DFT results

beta-cristobalite SiO2(110) surface in I-42d, tetragonal (8.8 Å film) was studied in PBEsol, where its electron affinity χ equals 4.5 eV. Experiment gives SiO2 (amorphous) an electron affinity of 0.9 eV (300 K, approximate).

Within PBE+D3, HT-clinoenstatite MgSiO3(001) surface (7.4 Å film) is found to have an electron affinity χ of 2.7 eV.

Within HSE06@PBE, trigonal Lu2O3(0001) surface in P-3m1, trigonal (5.6 Å film) is found to have an electron affinity χ of 2.5 eV. In the lab, Lu2O3 (Ia-3) shows an electron affinity of 2 eV.

orthorhombic SnHfO4(010) surface in Cmmm, orthorhombic (10.2 Å film) was studied in LDA, where its electron affinity χ equals 6.1 eV.

Within LDA, chalcopyrite GaCuSe2(110) surface (7.9 Å film) is found to have an electron affinity χ of 4.2 eV. Measurements on GaCuSe2 (I-42d) find an electron affinity of 4 eV.

A sheet of BiSbSeTe2 in R3m (1 layer) was studied in LDA (remark: doubtful), where its electron affinity χ equals 4.6 eV.

Within PBE, orthorhombic ZrO2(100) surface in Pca21, orthorhombic (5.3 Å film) is found to have an electron affinity χ of 3.7 eV. In the lab, ZrO2 (phase not stated) shows an electron affinity of 2.5 eV.

Within PBE+D3, an isolated sheet of monoclinic GaTe (1 layer) is found to have an electron affinity χ of 3.5 eV.